Relaxed structures from a DFT study of interstitial O near the interface of amorphous HfO2 on monolayer WSe2

They can include metastable forms and reference structures, such as a clean host or a free molecule. Learned potentials proposed many of the starting structures, and made any amorphous part.

A periodic cell (H8Hf50O105Se32W16, charge -1, net moment 1 μB), relaxed in r2SCAN+rVV10:
211
Lattice="13.1978 0 0 0 11.4296 0 0 0 20.1295" pbc="T T T"
Se 5.313 0.647 1.641
Se 8.658 0.616 1.611
Se 0.367 3.479 1.618
Se 3.64 3.457 1.626
Se 6.973 3.479 1.571
Se 10.309 3.477 1.597
Se 2.003 6.36 1.623
Se 5.286 6.354 1.588
Se 8.64 6.381 1.585
Se 11.939 6.354 1.618
Se 0.364 9.208 1.644
Se 3.639 9.246 1.643
Se 7.006 9.233 1.613
Se 10.299 9.219 1.641
Se 2 0.614 1.655
Se 11.93 0.622 1.653
W 8.64 2.539 3.245
W 6.979 5.398 3.218
W 5.319 8.28 3.244
W 2.003 2.524 3.305
W 11.922 2.534 3.302
W 5.325 2.563 3.279
W 0.362 5.389 3.285
W 3.644 5.382 3.261
W 10.283 5.391 3.255
W 11.925 8.242 3.313
W 2.021 8.259 3.304
W 8.638 8.271 3.289
W 0.367 11.101 3.337
W 3.666 11.121 3.322
W 6.997 11.128 3.284
W 10.28 11.108 3.329
Se 3.653 3.494 4.942
Se 7.011 3.515 4.891
Se 10.257 3.501 4.936
Se 2.007 6.34 4.938
Se 8.616 6.331 4.902
Se 5.318 6.351 4.858
Se 6.966 9.211 4.94
Se 2.02 0.632 4.997
Se 11.92 0.644 4.999
Se 5.356 0.671 4.965
Se 8.626 0.663 4.962
Se 0.36 3.501 4.966
Se 11.909 6.324 4.964
Se 0.377 9.189 4.993
Se 3.691 9.197 4.964
Se 10.261 9.203 5
H 5.649 6.72 7.097
O 9.862 9.582 7.208
O 5.424 3.45 7.255
H 2.66 5.617 7.383
H 0.404 0.438 7.534
H 8.44 6.657 7.474
O 3.457 6.061 7.705
O 0.199 10.925 7.662
O 0.947 2.155 7.766
O 10.999 2.526 7.818
O 6.006 6.32 7.901
Hf 5.962 1.736 8.078
O 8.343 7.392 8.089
O 2.809 9.43 8.167
O 4.01 0.994 8.256
O 7.969 1.381 8.428
O 13.067 5.121 8.465
Hf 12.682 3.249 8.625
O 1.08 7.684 8.55
Hf 4.959 4.699 8.737
Hf 10.025 8.552 8.877
O 12.058 8.713 8.881
O 6.032 11.153 8.877
O 10.658 6.563 8.984
Hf 2.389 1.915 9.081
Hf 3.015 7.553 9.116
Hf 0.702 9.696 9.062
O 3.134 3.835 9.161
Hf 9.931 2.045 9.35
O 4.995 8.572 9.28
Hf 4.091 10.5 9.259
Hf 12.672 6.797 9.535
Hf 6.817 7.432 9.486
O 8.77 3.78 9.554
O 5.782 2.876 9.697
O 8.097 9.158 9.744
O 9.879 11.188 9.695
O 2.105 -0.001 9.797
Hf 7.827 11.204 9.807
O 0.815 2.937 10.24
O 6.487 5.397 10.172
O 4.145 6.133 10.198
O 11.703 1.346 10.312
O 11.285 3.676 10.3
Hf 9.864 5.305 10.508
O 1.693 6.262 10.633
O 2.277 9.062 10.621
O 8.637 6.95 10.862
O 13.06 10.598 10.909
O 8.389 1.45 11.042
Hf 7.304 3.347 10.981
Hf 2.319 4.366 11.029
O 3.17 2.129 11.117
O 10.468 8.989 11.132
O 13.12 8.033 11.198
O 4.327 10.788 11.319
Hf 11.144 11.068 11.345
O 11.531 6.09 11.353
O 6.309 7.858 11.542
O 7.11 10.488 11.626
Hf 12.586 2.654 11.798
Hf 1.678 11.023 11.813
Hf 5.237 6.06 11.895
Hf 8.481 8.701 11.971
O 8.86 4.328 12.069
Hf 1.721 7.752 12.127
O 6.302 1.911 12.266
Hf 4.4 1.287 12.389
O 0.844 4.251 12.393
O 3.755 4.693 12.373
O 6.327 4.432 12.525
O 3.793 7.816 12.52
O 0.766 1.275 12.649
Hf 11.669 7.672 12.607
Hf 5.28 9.37 12.579
O 11.282 1.221 12.778
O 9.409 10.7 12.862
Hf 7.662 0.515 13.068
O 1.349 9.525 13.157
O 2.96 0.171 13.332
O 11.762 3.712 13.351
O 9.743 8.083 13.487
O 0.443 7.097 13.603
O 7.153 8.92 13.645
O 11.909 9.543 13.633
O 5.63 11.295 13.585
O 8.573 2.239 13.782
Hf 7.887 4.227 13.885
O 3.712 2.476 13.971
O 5.255 6.312 14.05
Hf 0.009 5.059 14.128
O 8.006 6.227 14.078
O 11.43 6.207 14.121
Hf 10.538 2.381 14.26
Hf 1.888 1.545 14.439
Hf 4.322 4.351 14.413
O 2.725 5.58 14.605
O 4.821 9.011 14.62
Hf 10.234 10.036 14.742
O 0.7 3.141 14.838
Hf 0.345 9.414 15.024
O 6.284 3.883 15.068
O 9.617 4.259 15.143
Hf 9.76 6.501 15.147
Hf 6.657 7.545 15.051
O 7.728 11.33 15.078
Hf 3.515 7.295 15.228
O 10.194 0.652 15.343
O 1.235 11.249 15.426
Hf 5.663 10.74 15.524
O 2.052 8.584 15.759
O 10.164 8.363 15.922
O 11.933 10.323 16
O 11.524 2.59 16.104
O 13.144 5.196 16.155
O 7.958 6.851 16.422
O 5.209 7.114 16.388
O 2.307 2.082 16.465
O 4.253 3.972 16.515
O 6.098 1.139 16.605
O 6.707 9.35 16.57
O 12.877 8.021 16.84
O 4.04 11.071 16.786
Hf 8.341 0.769 16.902
O 8.16 2.85 16.877
Hf 0.26 3.222 16.89
Hf 6.227 3.388 17.053
O 10.213 5.847 17.094
O 2.969 6.595 17.069
Hf 11.418 0.569 17.154
O 9.627 10.599 17.226
Hf 10.114 3.723 17.257
Hf 1.97 0.15 17.386
O 0.11 1.189 17.598
Hf 1.695 8.007 17.817
Hf 10.834 8.902 17.779
Hf 12.384 6.127 17.915
O 9.995 1.691 18.003
O 6.468 5.135 18.032
Hf 3.239 3.113 18.069
O 11.917 4.101 18.173
Hf 4.756 6.485 18.207
Hf 8.184 6.428 18.299
O 1.413 9.954 18.303
Hf 5.11 0.492 18.388
O 1.447 3.775 18.359
O 7.325 0.059 18.512
Hf 7.121 9.433 18.517
O 5.255 2.566 18.644
O 8.89 8.354 18.601
O 11.792 10.527 18.698
O 3.139 1.123 18.774
O 9.025 4.576 18.929
O 0.824 6.618 18.879
O 6.475 7.501 18.892
O 3.62 8.086 18.927
H 12.741 10.396 18.889
O 11.293 7.416 18.951
O 3.66 4.967 19.134
H 2.738 5.282 19.229
H 4.126 8.915 19.151
O 5.298 10.09 19.156
H 8.491 3.983 19.475

A periodic cell (H8Hf50O105Se32W16, charge -1, net moment 1 μB), relaxed in r2SCAN+rVV10:
211
Lattice="13.1978 0 0 0 11.4296 0 0 0 20.1295" pbc="T T T"
Se 1.675 0.608 1.525
Se 5.029 0.619 1.503
Se 8.371 0.609 1.535
Se 3.342 3.434 1.543
Se 6.705 3.457 1.48
Se 5.007 6.32 1.51
Se 8.382 6.341 1.514
Se 3.343 9.173 1.521
Se 6.737 9.193 1.531
Se 10.032 9.184 1.544
Se 11.646 0.617 1.559
Se 10.029 3.442 1.562
Se 0.07 3.454 1.567
Se 1.721 6.301 1.565
Se 11.662 6.299 1.559
Se 0.08 9.163 1.55
W 6.696 5.379 3.131
W 5.035 8.246 3.149
W 3.341 11.074 3.147
W 1.718 2.49 3.225
W 5.037 2.526 3.161
W 8.336 2.51 3.195
W 3.375 5.348 3.196
W 0.086 5.353 3.241
W 10.005 5.356 3.207
W 1.736 8.214 3.215
W 8.363 8.243 3.197
W 11.647 8.206 3.224
W 0.078 11.069 3.23
W 6.692 11.105 3.177
W 10.011 11.08 3.201
W 11.634 2.498 3.256
Se 4.971 0.596 4.778
Se 6.689 3.507 4.789
Se 5.051 6.332 4.792
Se 8.327 6.316 4.83
Se 3.401 9.186 4.846
Se 6.681 9.19 4.838
Se 1.743 0.58 4.877
Se 11.627 0.588 4.913
Se 8.223 0.664 4.936
Se 3.395 3.444 4.868
Se 0.089 3.452 4.915
Se 9.968 3.462 4.894
Se 1.748 6.311 4.887
Se 11.63 6.308 4.905
Se 0.094 9.16 4.896
Se 9.992 9.184 4.883
O 6.996 1.165 6.331
H 5.83 6.773 7.05
O 5.482 3.462 7.285
H 2.852 5.707 7.272
H 8.624 7.048 7.357
H 0.518 0.39 7.535
O 3.6 6.135 7.71
O 0.271 10.891 7.692
O 1.116 2.126 7.76
O 11.141 2.538 7.849
O 6.208 6.401 7.858
Hf 6.197 1.715 8.015
O 8.555 7.738 8.031
O 2.978 9.42 8.203
O 4.189 0.977 8.264
O 0.059 5.085 8.484
Hf 12.867 3.202 8.626
O 1.179 7.718 8.559
O 8.191 1.452 8.706
Hf 5.143 4.732 8.72
O 12.075 8.678 8.936
O 6.2 11.197 9.036
Hf 2.58 1.923 9.069
O 3.31 3.834 9.147
O 10.838 6.413 9.096
Hf 3.126 7.564 9.139
Hf 0.797 9.699 9.111
Hf 4.226 10.542 9.287
Hf 10.121 2.059 9.402
Hf 10.16 8.275 9.366
O 5.135 8.562 9.364
Hf 6.95 7.542 9.476
Hf 12.892 6.721 9.587
O 6.016 3.041 9.711
O 8.966 3.794 9.671
O 10.047 11.244 9.776
O 2.242 11.428 9.787
O 8.273 9.225 9.901
Hf 7.977 11.272 9.967
O 1.011 2.967 10.236
O 6.623 5.627 10.155
O 11.965 1.358 10.271
O 4.162 6.042 10.257
O 11.48 3.672 10.353
O 1.735 6.269 10.621
O 2.379 9.06 10.637
Hf 10.082 5.211 10.686
O 8.971 7.052 10.807
O 0.021 10.593 10.93
Hf 7.478 3.278 11.027
Hf 2.522 4.407 10.993
O 3.327 2.113 11.115
O 0.045 8.056 11.223
O 8.553 1.441 11.259
O 10.644 9.006 11.27
O 4.373 10.792 11.374
Hf 11.339 11.136 11.363
O 11.758 6.073 11.457
O 6.517 7.885 11.604
O 7.172 10.513 11.737
Hf 12.799 2.686 11.81
Hf 1.869 11.006 11.834
Hf 5.379 6.083 11.885
Hf 8.572 8.769 12.106
O 9.06 4.312 12.202
Hf 1.837 7.768 12.154
O 6.402 1.931 12.338
O 1.034 4.26 12.399
O 3.937 4.651 12.394
Hf 4.498 1.327 12.461
O 6.541 4.488 12.456
O 3.937 7.825 12.479
Hf 5.396 9.4 12.603
O 0.892 1.251 12.653
O 11.375 1.296 12.708
Hf 11.822 7.681 12.685
O 9.472 10.666 12.925
Hf 7.753 0.541 13.178
O 1.5 9.52 13.173
O 11.914 3.743 13.35
O 3.074 0.18 13.396
O 0.543 7.159 13.646
O 9.867 8.08 13.561
O 5.705 11.316 13.641
O 7.274 8.958 13.746
O 12.04 9.559 13.704
O 8.653 2.261 13.906
Hf 7.939 4.234 13.946
O 3.767 2.497 14.023
Hf 0.166 5.072 14.129
O 8.084 6.241 14.116
O 5.336 6.303 14.058
Hf 10.65 2.425 14.234
O 11.552 6.221 14.193
Hf 4.312 4.392 14.445
Hf 1.952 1.526 14.477
O 2.721 5.657 14.524
O 4.915 9.021 14.62
O 0.779 3.13 14.839
Hf 10.354 10.007 14.795
O 6.278 3.88 15.053
Hf 6.724 7.544 15.084
Hf 0.443 9.357 15.096
O 10.47 0.616 15.197
O 9.701 4.293 15.176
Hf 9.851 6.505 15.18
Hf 3.59 7.342 15.214
O 7.76 11.412 15.181
O 1.257 11.262 15.454
Hf 5.691 10.761 15.575
O 2.267 8.718 15.779
O 10.231 8.345 16.014
O 11.568 2.617 16.108
O 0.058 5.165 16.144
O 12.014 10.211 16.151
O 5.257 7.124 16.392
O 2.342 2.091 16.503
O 8.008 6.854 16.466
O 4.251 4.035 16.555
O 13.173 7.894 16.646
O 6.715 9.362 16.621
O 6.098 1.178 16.673
O 4.059 11.106 16.807
O 8.161 2.905 16.906
Hf 0.295 3.222 16.901
Hf 8.31 0.818 17.011
Hf 6.212 3.383 17.048
O 3.004 6.57 17.007
Hf 11.457 0.586 17.093
O 10.271 5.872 17.134
O 9.623 10.673 17.105
Hf 10.159 3.758 17.259
Hf 1.968 0.141 17.414
O 0.127 1.183 17.606
Hf 12.457 6.183 17.82
Hf 1.771 8.001 17.792
Hf 10.681 8.994 17.882
O 10.016 1.701 17.966
O 6.487 5.124 18.045
Hf 3.233 3.119 18.11
O 11.964 4.149 18.145
Hf 4.754 6.432 18.182
Hf 8.159 6.414 18.34
O 1.428 9.935 18.306
Hf 5.081 0.52 18.443
O 1.434 3.736 18.42
O 7.31 0.045 18.578
Hf 7.03 9.415 18.581
O 5.242 2.596 18.667
O 8.852 8.39 18.671
O 3.128 1.124 18.812
O 0.874 6.609 18.84
O 11.661 10.626 18.765
O 9.047 4.589 18.93
O 6.453 7.471 18.91
O 11.446 7.541 18.875
O 3.67 8.046 18.895
H 12.586 10.471 19.022
O 3.609 4.986 19.136
H 4.163 8.884 19.125
O 5.222 10.081 19.148
H 2.687 5.305 19.223
H 8.522 3.978 19.463

A periodic cell (H8Hf50O105Se32W16), relaxed in r2SCAN+rVV10:
211
Lattice="13.1978 0 0 0 11.4296 0 0 0 20.1295" pbc="T T T"
Se 8.668 0.711 1.527
Se 6.978 3.559 1.52
Se 10.333 3.557 1.539
Se 5.29 6.424 1.549
Se 8.653 6.443 1.521
Se 7.014 9.309 1.55
Se 2.019 0.696 1.606
Se 5.321 0.726 1.586
Se 11.963 0.711 1.572
Se 3.652 3.532 1.594
Se 0.392 3.56 1.573
Se 2.024 6.43 1.589
Se 11.965 6.417 1.565
Se 0.393 9.28 1.581
Se 3.65 9.32 1.598
Se 10.319 9.29 1.553
W 5.34 2.638 3.233
W 8.658 2.623 3.18
W 11.941 2.611 3.241
W 0.378 5.464 3.246
W 3.661 5.456 3.229
W 6.993 5.475 3.168
W 10.301 5.467 3.197
W 8.656 8.345 3.202
W 11.942 8.319 3.236
W 5.334 8.358 3.194
W 7.018 11.212 3.213
W 10.303 11.194 3.221
W 2.016 2.598 3.266
W 2.036 8.335 3.26
W 0.383 11.175 3.269
W 3.68 11.196 3.272
Se 7.028 3.591 4.845
Se 5.343 6.435 4.817
Se 8.636 6.422 4.837
Se 2.028 0.698 4.946
Se 5.376 0.739 4.906
Se 8.665 0.742 4.867
Se 11.926 0.712 4.918
Se 0.368 3.572 4.924
Se 3.669 3.564 4.903
Se 10.275 3.577 4.879
Se 2.02 6.419 4.9
Se 11.918 6.415 4.906
Se 0.378 9.265 4.929
Se 3.709 9.276 4.918
Se 6.999 9.295 4.866
Se 10.287 9.286 4.894
H 5.903 6.551 7
H 2.819 5.657 7.172
O 5.365 3.402 7.256
H 8.39 7.017 7.338
H 0.335 0.329 7.538
O 7.538 0.234 7.684
O 0.95 2.11 7.744
O 3.525 6.061 7.693
O 0.07 10.85 7.752
O 10.984 2.421 7.886
O 6.186 6.225 7.869
Hf 5.82 1.653 8.047
O 8.309 7.723 7.995
O 3.909 0.893 8.119
O 2.749 9.408 8.183
O 7.959 1.465 8.417
O 13.057 5.023 8.499
Hf 12.687 3.142 8.626
O 1.014 7.626 8.565
Hf 5.014 4.685 8.741
O 11.883 8.613 8.888
O 10.6 6.373 8.963
Hf 2.998 7.552 9.043
Hf 2.391 1.904 9.054
Hf 0.625 9.621 9.126
O 3.165 3.839 9.19
O 5.091 8.753 9.189
Hf 9.93 8.244 9.286
Hf 3.983 10.521 9.354
Hf 10.01 1.985 9.491
Hf 12.635 6.693 9.501
Hf 6.705 7.478 9.469
O 5.774 0.154 9.559
O 8.761 3.663 9.595
O 5.783 2.909 9.665
O 2.061 0.001 9.818
O 8.057 9.195 9.839
O 9.852 11.236 9.783
Hf 7.726 11.212 9.869
O 4.45 6.421 10.052
O 0.818 2.869 10.236
O 6.562 5.36 10.233
O 11.807 1.286 10.338
O 11.265 3.593 10.361
Hf 9.848 5.167 10.548
O 1.91 6.206 10.599
O 2.268 9.026 10.598
O 8.776 7.027 10.713
Hf 7.232 3.327 11.008
O 13.062 10.5 10.956
O 8.326 1.437 11.057
O 3.185 2.096 11.101
Hf 2.3 4.264 11.053
O 13.158 7.918 11.14
O 10.482 8.95 11.198
O 11.508 6.06 11.335
Hf 11.165 11.034 11.384
O 4.122 10.682 11.453
O 6.389 7.855 11.574
O 7.066 10.462 11.713
Hf 12.623 2.587 11.843
Hf 5.273 6.074 11.893
Hf 1.725 10.954 11.865
O 8.805 4.354 12.088
Hf 1.765 7.68 12.099
Hf 8.436 8.728 12.065
O 6.271 1.908 12.324
O 3.775 4.738 12.288
Hf 4.384 1.247 12.405
O 0.823 4.204 12.394
O 3.83 7.792 12.488
O 6.281 4.41 12.593
Hf 11.705 7.616 12.626
Hf 5.265 9.349 12.636
O 0.767 1.216 12.665
O 11.26 1.183 12.785
O 9.378 10.649 12.877
Hf 7.628 0.511 13.117
O 1.377 9.443 13.167
O 11.743 3.678 13.347
O 2.945 0.17 13.406
O 0.453 7.006 13.535
O 9.754 8.039 13.496
O 11.923 9.498 13.642
O 5.596 11.281 13.622
O 7.156 8.912 13.719
O 8.572 2.236 13.774
O 3.682 2.499 13.923
Hf 7.876 4.215 13.925
Hf 13.187 5.019 14.141
O 7.999 6.219 14.098
O 11.43 6.179 14.13
O 5.267 6.324 14.056
Hf 10.526 2.363 14.281
Hf 4.365 4.34 14.379
Hf 1.881 1.539 14.475
O 2.755 5.549 14.58
O 4.8 8.992 14.65
O 0.659 3.109 14.842
Hf 10.246 10.012 14.763
O 6.294 3.88 15.104
Hf 6.655 7.526 15.106
Hf 0.349 9.407 15.058
O 7.694 11.347 15.108
O 9.613 4.241 15.151
Hf 9.756 6.486 15.165
O 10.185 0.628 15.341
Hf 3.512 7.259 15.255
O 1.221 11.232 15.449
Hf 5.636 10.728 15.569
O 2.048 8.554 15.762
O 10.152 8.349 15.938
O 11.924 10.313 16.006
O 11.503 2.574 16.118
O 13.144 5.181 16.157
O 5.203 7.083 16.417
O 2.297 2.073 16.467
O 4.255 3.947 16.493
O 7.964 6.814 16.454
O 6.074 1.131 16.645
O 6.693 9.34 16.6
O 12.879 8.012 16.828
O 4.017 11.063 16.815
Hf 8.321 0.763 16.938
O 8.149 2.841 16.889
Hf 0.241 3.207 16.91
Hf 6.217 3.391 17.09
O 10.235 5.826 17.09
O 2.958 6.57 17.082
Hf 11.403 0.558 17.166
O 9.614 10.592 17.232
Hf 10.103 3.714 17.273
Hf 1.958 0.143 17.412
O 0.095 1.181 17.608
Hf 1.686 7.994 17.824
Hf 10.808 8.895 17.802
Hf 12.374 6.115 17.912
O 9.982 1.678 18.018
Hf 3.232 3.118 18.061
O 6.451 5.134 18.071
O 11.913 4.086 18.181
Hf 4.743 6.485 18.244
Hf 8.166 6.427 18.345
O 1.391 9.942 18.303
Hf 5.093 0.501 18.425
O 1.437 3.772 18.357
O 7.312 0.06 18.548
O 8.877 8.355 18.611
Hf 7.105 9.437 18.557
O 5.234 2.579 18.668
O 11.783 10.515 18.701
O 3.122 1.134 18.782
O 9.014 4.57 18.931
O 0.81 6.609 18.88
O 11.278 7.399 18.947
O 6.467 7.502 18.914
O 3.604 8.094 18.923
H 12.733 10.381 18.891
O 3.636 4.966 19.13
H 4.11 8.927 19.142
H 2.711 5.277 19.216
O 5.271 10.085 19.156
H 8.492 3.981 19.493

A periodic cell (H8Hf50O105Se32W16), relaxed in r2SCAN+rVV10:
211
Lattice="13.1978 0 0 0 11.4296 0 0 0 20.1295" pbc="T T T"
Se 8.602 0.617 1.522
Se 6.92 3.472 1.512
Se 10.259 3.465 1.536
Se 5.232 6.341 1.536
Se 8.589 6.358 1.518
Se 6.951 9.222 1.546
Se 10.255 9.199 1.547
Se 1.952 0.602 1.587
Se 5.258 0.641 1.576
Se 11.894 0.624 1.565
Se 3.583 3.448 1.57
Se 0.315 3.473 1.556
Se 1.957 6.344 1.579
Se 11.894 6.325 1.56
Se 0.325 9.19 1.573
Se 3.587 9.233 1.592
W 1.942 2.508 3.239
W 8.591 2.524 3.181
W 11.871 2.523 3.234
W 5.271 2.555 3.215
W 0.312 5.373 3.235
W 3.598 5.37 3.211
W 6.926 5.389 3.161
W 10.232 5.375 3.195
W 11.877 8.228 3.229
W 5.269 8.266 3.187
W 8.592 8.256 3.199
W 6.952 11.122 3.207
W 10.237 11.1 3.213
W 1.969 8.247 3.251
W 0.317 11.087 3.258
W 3.612 11.111 3.26
Se 6.962 3.502 4.829
Se 5.275 6.341 4.812
Se 8.568 6.333 4.835
Se 1.96 0.617 4.931
Se 8.6 0.633 4.866
Se 11.86 0.623 4.911
Se 5.306 0.659 4.897
Se 0.302 3.48 4.909
Se 3.587 3.474 4.872
Se 10.206 3.482 4.879
Se 1.957 6.327 4.889
Se 11.854 6.323 4.899
Se 0.313 9.179 4.921
Se 3.642 9.189 4.907
Se 6.931 9.203 4.859
Se 10.225 9.196 4.889
H 5.836 6.716 7.024
O 5.218 3.616 7.168
H 2.796 5.803 7.188
H 8.511 7.048 7.328
H 0.381 0.431 7.521
O 7.728 1.802 7.523
O 3.509 6.178 7.721
O 0.157 10.935 7.717
O 1.004 2.181 7.762
Hf 5.76 1.875 7.87
O 11.117 2.516 7.86
O 6.149 6.361 7.87
O 8.424 7.734 8.005
O 8.622 0.895 8.197
O 3.937 0.977 8.172
O 2.86 9.483 8.211
O 13.179 5.151 8.472
Hf 12.77 3.283 8.619
O 1.084 7.748 8.581
Hf 4.976 4.802 8.736
O 11.971 8.694 8.935
O 6.099 11.392 8.911
O 10.723 6.437 9.018
Hf 2.407 1.943 9.101
Hf 3.044 7.636 9.125
Hf 0.694 9.731 9.116
O 3.174 3.884 9.211
Hf 10.035 8.298 9.319
O 5.117 8.702 9.283
Hf 4.156 10.58 9.261
Hf 10.086 1.965 9.4
Hf 6.84 7.489 9.474
O 5.84 2.961 9.564
O 8.866 3.687 9.563
Hf 12.761 6.768 9.563
O 2.128 0.023 9.818
O 9.948 11.128 9.849
O 8.126 9.189 9.859
Hf 7.849 11.198 9.861
O 4.299 6.312 10.148
O 6.574 5.443 10.169
O 0.851 2.925 10.259
O 11.392 3.658 10.336
O 11.784 1.3 10.401
Hf 9.954 5.181 10.551
O 1.777 6.264 10.629
O 8.817 7.026 10.714
O 2.282 9.072 10.655
O 8.36 1.474 10.926
Hf 7.308 3.357 10.922
O 13.113 10.561 10.951
O 3.22 2.15 11.125
Hf 2.325 4.348 11.061
O 13.159 8.001 11.227
O 10.52 8.927 11.256
O 4.318 10.81 11.334
O 11.577 6.077 11.397
Hf 11.218 11.033 11.461
O 6.421 7.86 11.577
O 7.09 10.496 11.684
Hf 12.642 2.629 11.849
Hf 1.757 10.996 11.841
Hf 5.29 6.089 11.899
O 8.859 4.356 12.06
Hf 8.466 8.725 12.079
O 6.325 1.91 12.232
Hf 1.758 7.739 12.154
O 3.782 4.752 12.345
Hf 4.422 1.313 12.42
O 0.86 4.242 12.422
O 6.339 4.43 12.498
O 3.851 7.842 12.481
Hf 5.296 9.389 12.597
O 0.806 1.251 12.662
Hf 11.708 7.637 12.675
O 11.305 1.202 12.838
O 9.383 10.665 12.892
Hf 7.649 0.517 13.118
O 1.389 9.506 13.187
O 2.996 0.174 13.371
O 11.773 3.706 13.366
O 9.746 8.046 13.533
O 0.454 7.096 13.628
O 11.906 9.56 13.634
O 5.628 11.319 13.616
O 8.586 2.243 13.737
O 7.155 8.941 13.705
Hf 7.871 4.222 13.878
O 3.702 2.514 13.963
O 7.99 6.223 14.084
O 5.259 6.32 14.057
Hf 0.027 5.051 14.164
O 11.446 6.187 14.172
Hf 10.54 2.394 14.286
Hf 4.313 4.38 14.42
Hf 1.901 1.54 14.469
O 2.707 5.611 14.582
O 4.809 9.02 14.628
Hf 10.233 10.04 14.805
O 0.695 3.125 14.854
Hf 0.351 9.421 15.046
O 6.273 3.87 15.054
O 9.601 4.251 15.141
Hf 6.654 7.542 15.089
O 7.714 11.345 15.1
Hf 9.751 6.486 15.171
Hf 3.506 7.309 15.258
O 10.178 0.663 15.357
O 1.242 11.248 15.445
Hf 5.644 10.736 15.558
O 2.055 8.601 15.787
O 10.188 8.347 15.949
O 11.943 10.341 16.002
O 11.517 2.59 16.126
O 13.164 5.188 16.181
O 7.963 6.843 16.439
O 5.2 7.113 16.404
O 2.312 2.08 16.479
O 4.245 3.989 16.51
O 6.088 1.136 16.631
O 6.699 9.347 16.585
O 4.029 11.072 16.808
Hf 8.332 0.769 16.93
O 8.153 2.845 16.872
Hf 0.256 3.211 16.917
O 12.879 8.026 16.855
Hf 6.219 3.389 17.051
O 10.212 5.827 17.105
O 2.956 6.59 17.074
Hf 11.413 0.571 17.169
O 9.628 10.584 17.191
Hf 10.104 3.718 17.279
Hf 1.969 0.147 17.413
O 0.105 1.184 17.611
Hf 1.686 8.009 17.837
Hf 10.822 8.89 17.811
Hf 12.382 6.116 17.93
O 9.98 1.679 18.022
O 6.461 5.134 18.029
Hf 3.237 3.118 18.08
O 11.912 4.091 18.188
Hf 4.746 6.479 18.225
Hf 8.174 6.421 18.327
O 1.404 9.955 18.325
Hf 5.105 0.501 18.419
O 1.44 3.763 18.381
O 7.323 0.048 18.534
Hf 7.102 9.426 18.545
O 5.25 2.581 18.644
O 8.879 8.353 18.606
O 11.776 10.526 18.705
O 3.137 1.13 18.788
O 9.005 4.559 18.931
O 0.819 6.611 18.889
O 6.467 7.491 18.9
O 3.615 8.087 18.92
H 12.722 10.402 18.915
O 11.278 7.395 18.96
O 3.64 4.972 19.131
H 4.121 8.918 19.142
O 5.273 10.081 19.145
H 2.717 5.284 19.23
H 8.476 3.971 19.487
